Relaxed structures from a DFT study of interstitial O near the interface of amorphous HfO2 on amorphous Al2O3

They can include metastable forms and reference structures, such as a clean host or a free molecule. Learned potentials proposed many of the starting structures, and made any amorphous part.

A periodic cell (Al52Hf40O159, charge +1, net moment 1 μB), relaxed in r2SCAN:
251
Lattice="11 0 0 0 11 0 0 0 23.3476" pbc="T T T"
Al 7.78 5.738 0.003
Al 3.296 7.174 0.027
O 0.755 4.528 0.164
Hf 0.039 6.562 0.271
Hf 1.186 9.514 0.333
Hf 4.697 2.319 0.449
O 2.42 0.179 0.528
O 9.67 3.088 0.523
O 3.752 5.468 0.529
O 7.086 7.249 0.655
Hf 8.168 1.851 0.813
Hf 4.499 10.005 0.973
Hf 8.034 8.946 1.08
O 1.727 7.618 1.181
O 10.011 8.222 1.159
O 4.407 7.843 1.331
O 8.579 10.982 1.469
O 7.477 4.974 1.6
O 0.992 1.95 1.677
Hf 5.362 5.846 1.845
O 6.293 9.834 1.812
O 4.397 1.165 2.014
O 5.061 3.775 1.958
O 10.176 5.636 2.019
Hf 0.063 3.771 2.158
O 0.851 9.894 2.338
O 7.053 1.772 2.618
O 3.414 9.94 2.658
Hf 2.341 0.736 2.751
O 1.641 4.425 3.038
Hf 2.875 8.004 3.083
Hf 10.633 8.389 3.139
O 8.422 9.046 3.169
Hf 8.43 5.269 3.342
O 3.892 6.29 3.321
Hf 7.362 10.897 3.369
O 9.53 3.477 3.532
O 6.579 6.462 3.5
Hf 5.282 2.633 3.652
O 1.137 7.227 3.72
O 3.476 1.826 4.142
O 9.411 6.979 4.171
O 7.069 3.967 4.34
O 1.244 0.876 4.432
O 8.95 0.564 4.478
O 4.5 4.224 4.605
Hf 2.612 5.14 4.591
Hf 7.454 7.936 4.732
O 6.341 9.753 4.739
Hf 8.371 2.511 5.04
O 3.206 8.514 4.979
O 10.747 9.178 4.984
O 6.435 1.554 5.146
Hf 10.748 0.127 5.463
O 1.89 3.506 5.558
Hf 5.72 5.548 5.617
O 7.75 6.035 5.723
O 5.753 7.577 5.876
O 1.341 6.04 6.03
Hf 10.562 7.172 6.034
Hf 4.638 9.277 6.027
O 4.167 0.26 6.097
Hf 2.618 1.63 6.084
O 10.055 5.069 6.084
O 10.274 2.092 6.176
O 8.561 8.607 6.222
O 3.817 5.838 6.469
O 1.41 0.028 6.806
O 8.085 3.174 6.9
O 4.333 2.827 6.987
Hf 0.622 4.131 6.994
Hf 5.642 1.254 7.174
O 0.932 8.204 7.295
O 9.889 10.631 7.399
O 7.712 0.824 7.498
O 6.277 5.021 7.511
Hf 8.421 5.109 7.456
Hf 2.578 6.939 7.633
Hf 7.91 9.834 7.57
O 5.867 10.116 7.712
O 1.588 2.432 7.824
O 9.61 6.905 7.804
O 3.701 8.69 7.863
Hf 9.412 1.795 8.064
Hf 0.641 9.938 8.312
O 10.061 3.802 8.403
O 1.42 5.392 8.402
Hf 4.856 4.057 8.588
O 3.881 0.82 8.678
O 5.992 2.387 8.918
O 4.032 5.895 9.256
O 8.382 9.193 9.348
O 10.968 0.826 9.363
Hf 4.282 9.976 9.404
O 8.384 5.471 9.521
Hf 2.163 1.673 9.614
O 3.173 3.508 9.669
O 2.096 10.375 9.704
Hf 9.479 7.299 9.8
O 0.002 8.685 9.886
O 8.834 2.185 9.98
O 2.269 7.351 10.004
O 5.758 8.421 10.113
Hf 2.129 5.188 10.258
O 5.882 10.931 10.437
O 0.787 3.685 10.516
Hf 9.562 4.029 10.486
Hf 5.56 1.88 10.835
O 5.574 3.996 10.812
Hf 4.308 7.225 10.838
O 10.602 5.978 10.923
Hf 7.277 9.557 11.05
O 3.685 1.475 11.23
O 3.578 9.084 11.241
Hf 10.168 0.852 11.279
Hf 1.477 8.975 11.324
O 8.48 7.803 11.453
O 1.26 1.411 11.607
O 8.235 0.294 11.757
O 3.071 5.894 11.999
O 10.149 2.706 12.115
O 8.246 4.427 12.075
Al 6.511 4.544 12.139
O 6.36 6.43 12.129
O 10.938 10.122 12.103
Al 0.867 3.149 12.219
Al 2.731 1.177 12.723
O 6.442 2.137 12.687
Al 10.739 6.221 12.682
O 5.223 7.134 12.745
O 0.996 7.486 12.793
Al 7.74 7.344 13.026
O 7.151 9.081 13.011
O 0.686 4.776 13.078
O 2.111 10.43 13.233
Al 8.133 1.33 13.319
O 2.241 2.877 13.353
Al 2.477 6.666 13.509
O 4.237 0.627 13.629
O 9.164 6.273 13.563
O 9.829 0.728 13.701
O 6.568 4.513 13.928
Al 0.327 10.653 13.878
Al 8.403 4.526 14.014
O 3.376 8.109 14.022
Al 5.621 1.508 14.173
Al 3.596 9.954 14.242
O 8.64 2.79 14.313
O 7.023 0.466 14.501
O 4.435 5.667 14.53
Al 6.903 9.697 14.633
Al 1.576 4.045 14.661
O 6.888 7.221 14.721
Al 4.965 7.483 14.765
O 0.894 1.165 14.906
Al 10.243 2.094 14.927
O 2.078 5.787 15.033
O 5.22 9.362 14.995
O 10.828 9.615 15.22
O 10.878 3.79 15.325
Al 5.469 4.437 15.273
O 5.273 2.654 15.508
O 8.23 9.177 15.68
O 8.47 5.142 15.811
O 3.175 10.798 15.791
Al 8.237 7.31 15.932
Al 2.229 1.321 16.038
O 2.459 3.164 15.977
O 10.006 7.06 16.213
O 9.702 1.206 16.357
Al 10.294 5.17 16.423
Al 9.338 10.409 16.394
O 4.331 7.194 16.486
Al 0.082 8.439 16.513
Al 2.395 6.271 16.776
O 5.903 4.84 16.946
O 1.665 7.912 17.151
Al 4.236 10.35 17.156
Al 5.582 2.31 17.294
O 0.805 5.494 17.297
O 7.304 2.833 17.43
Al 7.696 4.671 17.379
O 7.36 7.111 17.472
O 5.392 0.625 17.593
Al 8.59 1.656 17.612
O 8.033 10.997 17.626
O 2.568 1.518 17.748
Al 5.592 7.534 17.691
O 10.377 9.676 17.651
Al 2.592 3.369 17.771
O 3.247 5.144 17.886
O 5.459 9.251 17.862
O 9.646 4.415 17.964
O 2.866 10.076 18.26
O 4.444 3.127 18.455
Al 4.938 4.946 18.504
Al 6.722 10.339 18.593
Al 2.065 8.63 18.726
O 1.205 3.524 18.911
Al 0.229 5.027 18.983
O 7.651 5.136 19.111
O 5.321 6.587 19.131
O 9.199 2.068 19.183
Al 2.641 0.524 19.312
Al 7.957 7.03 19.275
Al 10.679 10.376 19.26
O 7.503 8.92 19.435
O 0.82 0.667 19.548
O 9.666 7.004 19.534
Al 8.858 3.865 19.63
O 0.672 9.007 19.734
O 1.101 6.291 19.93
O 3.068 7.923 19.945
O 6.689 0.453 20.1
Al 0.954 2.341 20.21
O 2.715 2.01 20.326
O 5.34 4.461 20.293
Al 3.954 3.22 20.43
O 9.425 10.762 20.406
Al 8.262 1.279 20.541
O 10.337 4.234 20.547
Al 10.968 7.571 20.489
O 3.782 10.666 20.539
Al 2.673 6.328 20.785
O 7.849 3.057 20.871
Al 5.722 6.128 20.993
O 7.234 7.049 20.995
O 2.957 4.553 21.121
Al 7.219 8.797 21.166
Al 3.973 8.903 21.154
Al 5.283 0.334 21.276
O 5.067 2.269 21.437
O 5.638 9.412 21.58
Al 6.395 3.513 21.654
O 4.316 6.986 21.721
O 0.47 2.424 21.931
O 0.058 8.105 22.198
Al 9.527 10.632 22.156
O 8.473 1.026 22.317
Al 10.385 3.886 22.372
O 6.408 5.128 22.406
O 1.925 6.37 22.427
O 8.357 9.321 22.434
O 9.44 5.549 22.719
O 3.099 8.98 22.779
Al 2.5 4.585 22.91
O 0.071 10.965 22.889
O 5.172 0.426 23.054
O 2.829 2.823 23.231
Al 1.355 1.571 23.286
O 6.628 2.755 23.307

A periodic cell (Al52Hf40O159, charge +1, net moment 1 μB), relaxed in r2SCAN:
251
Lattice="11 0 0 0 11 0 0 0 23.3476" pbc="T T T"
Al 3.314 7.161 0.034
O 0.763 4.515 0.154
Hf 0.062 6.551 0.256
Hf 1.203 9.497 0.324
Hf 4.704 2.288 0.428
O 2.433 0.167 0.524
O 9.679 3.091 0.517
O 3.759 5.455 0.545
O 7.109 7.26 0.632
Hf 8.179 1.847 0.807
Hf 4.522 9.99 0.979
Hf 8.074 8.943 1.087
O 1.742 7.612 1.203
O 10.046 8.213 1.159
O 4.428 7.817 1.344
O 8.589 10.979 1.462
O 7.5 4.987 1.594
O 0.985 1.933 1.662
Hf 5.399 5.814 1.809
O 6.316 9.811 1.812
O 5.078 3.747 1.932
O 4.422 1.129 1.998
O 10.21 5.64 2.027
Hf 0.077 3.758 2.137
O 0.872 9.89 2.334
O 7.075 1.768 2.617
Hf 2.321 0.691 2.723
O 3.436 9.912 2.668
O 1.674 4.412 2.997
Hf 2.937 7.972 3.094
Hf 10.702 8.336 3.13
O 8.462 9.051 3.169
Hf 8.47 5.283 3.345
O 3.974 6.272 3.371
Hf 7.366 10.889 3.358
O 9.549 3.482 3.53
O 6.614 6.483 3.466
Hf 5.266 2.595 3.623
O 1.206 7.17 3.736
O 3.452 1.779 4.098
O 9.471 6.991 4.168
O 7.062 3.965 4.303
O 1.21 0.836 4.399
O 8.95 0.545 4.473
O 4.487 4.19 4.554
Hf 2.597 5.112 4.566
Hf 7.51 7.96 4.726
O 6.35 9.745 4.731
Hf 8.383 2.496 5.005
O 3.241 8.444 5.008
O 10.792 9.135 4.986
O 6.431 1.538 5.114
Hf 5.777 5.562 5.415
Hf 10.735 0.092 5.468
O 1.84 3.493 5.52
O 7.821 6.011 5.6
O 5.785 7.546 5.848
Hf 2.571 1.586 6.013
Hf 4.663 9.245 6.046
O 4.114 0.197 6.12
O 10.129 5.101 6.101
O 1.423 6.05 6.078
Hf 10.634 7.177 6.057
O 10.296 2.062 6.163
O 8.559 8.623 6.245
O 3.885 5.626 6.576
O 4.236 2.718 6.737
O 8.163 3.194 6.847
O 1.387 10.991 6.796
Hf 0.662 4.112 7.032
Hf 5.633 1.241 7.117
O 6.346 5.018 7.311
O 0.98 8.193 7.346
Hf 8.449 5.129 7.4
O 9.889 10.635 7.423
O 7.709 0.843 7.466
Hf 7.922 9.854 7.603
Hf 2.612 6.939 7.696
O 5.882 10.126 7.703
O 1.633 2.405 7.819
O 9.635 6.932 7.814
O 3.761 8.663 7.893
Hf 9.408 1.812 8.053
Hf 4.692 4.193 8.067
Hf 0.643 9.942 8.342
O 10.089 3.811 8.429
O 1.575 5.282 8.433
O 5.97 2.639 8.624
O 4.051 0.921 8.79
O 4.148 5.876 9.217
O 10.962 0.849 9.38
O 8.389 9.255 9.4
Hf 4.319 10.014 9.445
O 8.313 5.511 9.456
O 3.473 3.387 9.57
Hf 2.091 1.685 9.679
O 2.124 10.43 9.655
Hf 9.442 7.303 9.826
O 8.762 2.185 9.944
O 2.335 7.268 9.946
O 0.028 8.636 9.907
O 5.758 8.51 10.117
Hf 2.399 5.063 10.257
Hf 5.227 2.062 10.426
O 5.87 0.057 10.472
O 1.138 3.535 10.505
Hf 9.391 4.059 10.483
Hf 4.35 7.232 10.788
O 10.493 5.905 10.938
O 5.51 3.954 11.001
Hf 7.249 9.661 11.091
O 3.522 1.429 11.241
O 3.549 9.064 11.219
Hf 10.138 0.868 11.294
Hf 1.457 8.931 11.386
O 8.404 7.824 11.463
O 1.156 1.342 11.719
O 8.224 0.326 11.8
O 10.165 2.794 11.985
O 3.187 5.899 11.984
O 8.189 4.422 12.085
O 10.895 10.081 12.106
Al 0.889 3.135 12.218
O 6.255 6.576 12.156
Al 6.535 3.967 12.337
O 6.414 2.184 12.699
Al 10.791 6.191 12.678
O 5.249 7.293 12.743
Al 2.678 1.15 12.77
O 1.094 7.42 12.754
O 0.708 4.739 13.056
Al 7.732 7.374 13.064
O 7.097 9.126 13.05
O 2.068 10.4 13.247
Al 8.092 1.356 13.338
O 2.242 2.862 13.382
O 9.183 6.29 13.55
O 4.206 0.599 13.634
O 9.833 0.8 13.65
Al 2.692 6.587 13.601
Al 0.296 10.676 13.867
O 6.601 4.589 13.985
Al 8.413 4.6 14.051
O 3.394 8.165 14.09
Al 5.562 1.537 14.155
O 8.645 2.84 14.274
Al 3.542 9.975 14.281
O 6.983 0.507 14.513
O 4.361 5.813 14.478
Al 1.541 4.061 14.67
Al 6.864 9.739 14.687
O 6.866 7.274 14.759
O 0.86 1.182 14.916
Al 10.226 2.131 14.922
Al 4.923 7.525 14.923
O 1.956 5.811 15.062
Al 5.361 4.573 15.209
O 5.189 9.446 15.19
O 10.783 9.645 15.211
O 10.841 3.825 15.329
O 5.197 2.755 15.426
O 8.208 9.212 15.704
O 8.464 5.199 15.832
O 3.099 10.809 15.8
O 2.407 3.185 15.997
Al 8.217 7.35 15.976
Al 2.194 1.336 16.057
O 9.987 7.099 16.235
O 9.639 1.228 16.322
Al 9.335 10.43 16.399
Al 10.274 5.199 16.45
Al 0.077 8.469 16.503
O 4.328 7.294 16.616
Al 2.324 6.269 16.794
O 5.862 4.884 16.914
O 1.646 7.93 17.148
Al 4.318 10.309 17.05
Al 5.529 2.361 17.198
O 5.356 0.678 17.423
O 7.262 2.853 17.379
Al 7.651 4.671 17.356
O 0.761 5.515 17.351
O 7.353 7.15 17.52
Al 8.538 1.672 17.592
O 10.387 9.709 17.646
O 8.043 10.997 17.653
O 2.523 1.544 17.761
Al 2.56 3.386 17.785
Al 5.596 7.588 17.788
O 3.218 5.165 17.891
O 9.622 4.399 17.962
O 5.511 9.305 17.984
O 2.946 10.072 18.229
O 4.428 3.151 18.436
Al 4.918 4.966 18.484
Al 2.108 8.652 18.703
Al 6.819 10.291 18.67
O 1.191 3.54 18.948
Al 0.192 5.041 19.025
O 7.632 5.133 19.095
O 9.162 2.073 19.159
O 5.312 6.582 19.182
Al 2.686 0.512 19.278
Al 7.996 6.998 19.295
Al 10.701 10.381 19.257
O 9.711 6.937 19.537
O 7.604 8.891 19.498
O 0.859 0.646 19.559
Al 8.842 3.861 19.611
O 0.69 8.999 19.705
O 1.119 6.27 19.968
O 3.071 7.922 19.952
O 6.703 0.449 20.102
Al 0.998 2.315 20.206
O 2.751 1.996 20.315
O 5.364 4.443 20.292
Al 3.98 3.213 20.41
O 9.453 10.784 20.403
Al 8.274 1.288 20.539
Al 0.005 7.569 20.478
O 10.298 4.248 20.555
O 3.79 10.652 20.551
Al 2.693 6.32 20.791
O 7.857 3.061 20.883
Al 5.726 6.107 20.998
O 7.262 7.003 21.02
O 2.987 4.543 21.13
Al 7.249 8.749 21.211
Al 3.988 8.894 21.153
Al 5.295 0.317 21.268
O 5.077 2.254 21.44
O 5.664 9.387 21.567
Al 6.398 3.506 21.657
O 4.327 6.976 21.734
O 0.48 2.421 21.915
Al 9.549 10.638 22.149
O 0.093 8.107 22.192
O 8.486 1.023 22.315
Al 10.387 3.881 22.355
O 6.391 5.116 22.437
O 1.945 6.359 22.442
O 8.398 9.313 22.442
O 9.457 5.556 22.726
O 3.123 8.967 22.793
Al 2.516 4.569 22.909
O 0.093 10.965 22.888
O 5.194 0.396 23.046
O 2.833 2.805 23.232
Al 1.356 1.554 23.271
O 6.636 2.738 23.306
Al 7.793 5.745 23.333

A periodic cell (Al52Hf40O159, charge +2), relaxed in r2SCAN:
251
Lattice="11 0 0 0 11 0 0 0 23.3476" pbc="T T T"
Al 3.321 7.166 0.017
O 0.772 4.523 0.15
Hf 0.066 6.558 0.237
Hf 1.202 9.498 0.35
Hf 4.697 2.305 0.444
O 9.69 3.089 0.512
O 3.769 5.455 0.525
O 2.432 0.163 0.557
O 7.141 7.278 0.626
Hf 8.182 1.86 0.823
Hf 4.528 9.995 0.973
Hf 8.093 8.958 1.106
O 1.765 7.598 1.168
O 10.084 8.24 1.156
O 4.439 7.829 1.326
O 8.607 10.998 1.493
O 7.495 4.972 1.55
O 0.996 1.924 1.684
Hf 5.371 5.825 1.833
O 6.331 9.839 1.795
O 4.412 1.172 2.029
O 5.079 3.768 1.963
O 10.212 5.659 2.02
Hf 0.091 3.758 2.133
O 0.913 9.82 2.383
O 7.073 1.782 2.632
O 3.47 9.932 2.666
Hf 2.342 0.699 2.762
O 1.674 4.377 3.019
Hf 2.913 7.988 3.049
Hf 10.684 8.276 3.152
O 8.456 9.028 3.178
Hf 8.447 5.248 3.273
O 3.927 6.269 3.319
Hf 7.382 10.898 3.371
O 9.548 3.469 3.508
O 6.624 6.438 3.491
Hf 5.273 2.615 3.644
O 1.211 7.115 3.686
O 3.465 1.817 4.152
O 9.394 6.93 4.198
O 7.104 3.997 4.367
O 8.963 0.556 4.486
O 1.246 0.834 4.454
O 4.484 4.2 4.605
Hf 2.57 5.169 4.581
Hf 7.445 7.927 4.715
O 6.333 9.727 4.703
Hf 8.396 2.512 5.037
O 3.168 8.496 4.952
O 10.771 9.112 4.98
O 6.447 1.543 5.119
Hf 10.745 0.072 5.475
O 1.882 3.507 5.567
Hf 5.689 5.516 5.634
O 5.727 7.551 5.832
O 7.702 6.101 5.858
O 4.148 0.225 6.005
O 1.251 6.022 6.037
Hf 4.613 9.242 5.992
Hf 2.598 1.615 6.102
O 9.97 5.066 6.125
Hf 10.451 7.174 6.114
O 10.268 2.076 6.183
O 8.556 8.607 6.22
O 3.764 5.881 6.386
O 1.377 0.011 6.847
O 8.058 3.137 6.914
O 4.322 2.777 6.979
Hf 0.577 4.113 6.986
Hf 5.646 1.187 7.098
O 0.871 8.175 7.33
O 9.869 10.591 7.406
O 7.71 0.767 7.46
O 6.213 4.945 7.524
Hf 8.367 5.068 7.523
Hf 2.519 6.905 7.614
Hf 7.896 9.792 7.614
O 5.844 10.081 7.642
O 1.554 2.423 7.824
O 3.667 8.648 7.816
O 9.529 6.918 7.888
Hf 9.385 1.773 8.068
O 10.034 3.778 8.409
O 1.406 5.342 8.404
Hf 0.591 9.901 8.359
O 3.776 0.739 8.546
Hf 4.868 3.94 8.664
O 5.954 2.188 8.881
O 4.017 5.818 9.212
O 10.931 0.803 9.374
O 8.394 9.255 9.438
Hf 4.212 9.918 9.354
Hf 2.17 1.615 9.582
O 8.364 5.439 9.558
O 3.122 3.476 9.687
O 2.068 10.336 9.72
Hf 9.402 7.295 9.885
O 8.795 2.182 9.979
O 2.269 7.316 9.96
O 5.754 8.379 9.992
O 10.973 8.654 9.951
Hf 2.123 5.191 10.265
O 5.84 10.815 10.322
O 0.729 3.76 10.545
Hf 9.573 4.027 10.511
O 5.692 3.786 10.66
Hf 4.349 7.159 10.748
Hf 5.698 1.722 10.831
O 10.543 6.038 11.004
Hf 7.188 9.51 11.079
O 3.771 1.41 11.151
O 3.595 9.038 11.215
Hf 10.114 0.824 11.281
Hf 1.496 8.938 11.367
O 1.288 1.434 11.545
O 8.24 7.726 11.479
O 5.899 5.926 11.559
O 8.081 0.385 11.754
O 3.162 5.938 12.008
O 10.151 2.649 12.111
Al 6.544 4.262 12.133
O 8.29 4.399 12.085
O 10.925 10.13 12.121
Al 0.862 3.139 12.211
O 5.862 7.03 12.432
Al 2.769 1.214 12.652
O 6.406 2.353 12.714
Al 10.785 6.263 12.757
O 1.124 7.467 12.833
O 0.641 4.746 13.089
Al 7.601 7.398 13.135
O 7.059 9.177 13.099
O 2.113 10.492 13.189
Al 8.125 1.402 13.341
O 2.265 2.897 13.316
O 4.274 0.681 13.598
O 9.134 6.362 13.577
Al 2.746 6.668 13.61
O 9.771 0.732 13.708
O 6.624 4.729 13.871
Al 0.319 10.709 13.877
Al 8.418 4.617 14.009
O 3.529 8.249 14.013
Al 5.579 1.657 14.201
Al 3.569 10.062 14.236
O 8.636 2.865 14.308
O 6.978 0.601 14.498
O 4.406 5.947 14.48
Al 1.541 4.09 14.649
Al 6.873 9.843 14.721
O 6.809 7.34 14.839
O 0.846 1.24 14.873
Al 10.215 2.151 14.927
Al 4.93 7.631 15.016
O 2 5.844 15.052
Al 5.443 4.712 15.162
O 10.838 9.676 15.229
O 10.845 3.846 15.344
O 5.201 9.551 15.266
O 5.224 2.921 15.382
O 8.234 9.263 15.688
O 8.453 5.228 15.822
O 3.065 10.839 15.752
Al 2.183 1.367 16.025
O 2.41 3.212 15.968
Al 8.225 7.402 15.993
O 9.992 7.126 16.238
O 9.659 1.264 16.35
Al 10.254 5.215 16.438
Al 9.368 10.469 16.39
Al 0.085 8.494 16.516
O 4.35 7.398 16.679
Al 2.289 6.284 16.799
O 5.888 4.957 16.905
Al 4.361 10.347 16.977
Al 5.521 2.462 17.143
O 1.654 7.948 17.146
O 5.294 0.793 17.203
O 0.742 5.535 17.342
O 7.261 2.891 17.371
Al 7.666 4.691 17.353
O 8.042 0.017 17.648
Al 8.523 1.696 17.595
O 7.389 7.219 17.556
O 2.494 1.573 17.736
O 10.382 9.727 17.655
Al 2.56 3.414 17.764
Al 5.638 7.675 17.841
O 3.218 5.209 17.869
O 9.608 4.417 17.958
O 5.57 9.405 18.019
O 2.993 10.102 18.19
O 4.421 3.2 18.402
Al 4.917 5.023 18.46
Al 2.15 8.685 18.686
Al 6.931 10.262 18.743
O 1.194 3.581 18.936
Al 0.181 5.089 19.039
O 7.659 5.157 19.097
Al 2.702 0.538 19.245
O 9.152 2.092 19.16
O 5.338 6.621 19.192
Al 8.045 7.006 19.318
Al 10.721 10.405 19.26
O 0.877 0.67 19.548
O 9.769 6.894 19.526
Al 8.854 3.867 19.622
O 7.688 8.881 19.559
O 0.72 9.021 19.686
O 1.162 6.294 19.944
O 3.1 7.95 19.939
O 6.726 0.466 20.102
Al 1.013 2.344 20.198
O 2.772 2.03 20.27
O 5.393 4.462 20.256
Al 4.01 3.238 20.378
O 9.476 10.814 20.41
Al 0.049 7.588 20.466
O 3.796 10.679 20.537
Al 8.29 1.311 20.558
O 10.318 4.255 20.552
Al 2.724 6.339 20.779
O 7.882 3.084 20.908
Al 5.737 6.114 20.997
O 7.291 6.994 21.042
O 3.019 4.558 21.112
Al 3.995 8.922 21.151
Al 5.302 0.344 21.262
Al 7.265 8.736 21.264
O 5.093 2.27 21.414
O 5.679 9.406 21.555
Al 6.406 3.511 21.665
O 4.34 6.991 21.726
O 0.496 2.424 21.91
O 0.1 8.115 22.177
Al 9.563 10.655 22.158
O 8.485 1.028 22.331
Al 10.396 3.881 22.356
O 6.382 5.12 22.427
O 1.953 6.359 22.418
O 8.421 9.328 22.46
O 9.461 5.557 22.717
O 3.126 8.981 22.783
Al 2.522 4.574 22.891
O 0.101 10.976 22.91
O 5.163 0.42 23.041
O 2.833 2.807 23.224
Al 1.356 1.549 23.285
O 6.628 2.738 23.314
Al 7.788 5.764 23.302
